DFT results

Mo3SnS6Se2 in P3m1, #156, Ge_Sn defect, 1 in 4 by GFN1-xTB (tight binding) => electronic density of states near the Fermi level (within about 0.4 eV) 0.100 states/eV per atom
ordered In0.5Ga0.5Se0.5Te0.5 in P6_3mc, #186, isolated sheet, 3 layers by LDA => computed band gap 0.6 eV